Compound	Symmetry	Functional	Result
Cu4Ca3	Cmcm	r2SCAN	unscreened free-electron (Drude) plasma energy 3.77 eV; smallest principal Drude plasma energy ħω_p 2.82 eV; lowest plasmon energy 8.88 eV; plasmonic quality factor −ε1/ε2 at 633 nm 1.2; percentage of solar radiation absorbed by an opaque slab 30 %; VLT (10 nm film) 44 %
Sn8Co	P-62m	r2SCAN	unscreened free-electron (Drude) plasma energy 5.08 eV; smallest principal Drude plasma energy ħω_p 4.38 eV; lowest plasmon energy 14.14 eV; plasmonic quality factor −ε1/ε2 at 633 nm 0.59; percentage of solar radiation absorbed by an opaque slab 25 %; VLT (10 nm film) 10 %
Pd5Cu2Sn	I4/mmm	r2SCAN	unscreened free-electron (Drude) plasma energy 3.93 eV; plasmonic quality factor −ε1/ε2 at 633 nm 0.47; percentage of solar radiation absorbed by an opaque slab 36 %; VLT (10 nm film) 28 %; width of the hyperbolic region 0.00 eV; absorptive part ε2 of the interband dielectric function averaged from 800 to 2500 nm 51
Ca3Al5	P63/mmc	r2SCAN	unscreened free-electron (Drude) plasma energy 3.63 eV; smallest principal Drude plasma energy ħω_p 3.52 eV; lowest plasmon energy 12.51 eV; plasmonic quality factor −ε1/ε2 at 633 nm 0.01; percentage of solar radiation absorbed by an opaque slab 40 %; VLT (10 nm film) 22 %
CuPd4Sr2P3	P-4m2	r2SCAN	unscreened free-electron (Drude) plasma energy 4.17 eV; smallest principal Drude plasma energy ħω_p 3.39 eV; lowest plasmon energy 14.07 eV; plasmonic quality factor −ε1/ε2 at 633 nm 0.13; percentage of solar radiation absorbed by an opaque slab 47 %; VLT (10 nm film) 40 %
Sc5Pt6Sn	Immm	r2SCAN	unscreened free-electron (Drude) plasma energy 4.51 eV; smallest principal Drude plasma energy ħω_p 3.71 eV; lowest plasmon energy 12.52 eV; plasmonic quality factor −ε1/ε2 at 633 nm 0.67; percentage of solar radiation absorbed by an opaque slab 37 %; VLT (10 nm film) 45 %
CuRuSr2N	P4/mmm	r2SCAN	unscreened free-electron (Drude) plasma energy 4.41 eV; smallest principal Drude plasma energy ħω_p 2.29 eV; lowest plasmon energy 8.52 eV; plasmonic quality factor −ε1/ε2 at 633 nm 0.26; percentage of solar radiation absorbed by an opaque slab 42 %; VLT (10 nm film) 38 %
RhRuEuGe2	I-4m2	r2SCAN	unscreened free-electron (Drude) plasma energy 3.53 eV; smallest principal Drude plasma energy ħω_p 3.12 eV; lowest plasmon energy 14.29 eV; percentage of solar radiation absorbed by an opaque slab 49 %; VLT (10 nm film) 29 %; width of the hyperbolic region 0.00 eV
ZnAu5Pd4	P4/mmm	r2SCAN	unscreened free-electron (Drude) plasma energy 6.02 eV; smallest principal Drude plasma energy ħω_p 5.71 eV; plasmonic quality factor −ε1/ε2 at 633 nm 0.64; percentage of solar radiation absorbed by an opaque slab 32 %; VLT (10 nm film) 29 %; width of the hyperbolic region 0.00 eV
BiHf2P	P63/mmc	r2SCAN	unscreened free-electron (Drude) plasma energy 2.54 eV; smallest principal Drude plasma energy ħω_p 2.41 eV; lowest plasmon energy 18.72 eV; percentage of solar radiation absorbed by an opaque slab 48 %; VLT (10 nm film) 29 %; width of the hyperbolic region 0.00 eV
PdIrNi2	R-3m	r2SCAN	unscreened free-electron (Drude) plasma energy 5.60 eV; smallest principal Drude plasma energy ħω_p 4.33 eV; plasmonic quality factor −ε1/ε2 at 633 nm 0.77; percentage of solar radiation absorbed by an opaque slab 24 %; VLT (10 nm film) 18 %; width of the hyperbolic region 0.00 eV
Ni9LaSi2	I41/amd	r2SCAN	unscreened free-electron (Drude) plasma energy 2.79 eV; smallest principal Drude plasma energy ħω_p 2.18 eV; lowest plasmon energy 14.94 eV; plasmonic quality factor −ε1/ε2 at 633 nm 0.44; percentage of solar radiation absorbed by an opaque slab 34 %; VLT (10 nm film) 21 %
GaVNbC	P63mc	r2SCAN	unscreened free-electron (Drude) plasma energy 4.05 eV; smallest principal Drude plasma energy ħω_p 2.78 eV; lowest plasmon energy 18.09 eV; percentage of solar radiation absorbed by an opaque slab 47 %; VLT (10 nm film) 21 %; width of the hyperbolic region 0.00 eV
Ca5Pd2Au	I4/mcm	r2SCAN	unscreened free-electron (Drude) plasma energy 2.81 eV; smallest principal Drude plasma energy ħω_p 2.70 eV; lowest plasmon energy 9.81 eV; plasmonic quality factor −ε1/ε2 at 633 nm 0.72; percentage of solar radiation absorbed by an opaque slab 38 %; VLT (10 nm film) 43 %
AlAg6Sb	P4/mmm	r2SCAN	unscreened free-electron (Drude) plasma energy 6.22 eV; smallest principal Drude plasma energy ħω_p 5.20 eV; plasmonic quality factor −ε1/ε2 at 633 nm 1.1; percentage of solar radiation absorbed by an opaque slab 26 %; VLT (10 nm film) 32 %; width of the hyperbolic region 0.00 eV
LaMgAuZn	F-43m	r2SCAN	unscreened free-electron (Drude) plasma energy 4.12 eV; lowest plasmon energy 3.78 eV; transparency bandwidth above the plasmon resonance 0.00 eV; plasmonic quality factor −ε1/ε2 at 633 nm 1.1; percentage of solar radiation absorbed by an opaque slab 36 %; VLT (10 nm film) 40 %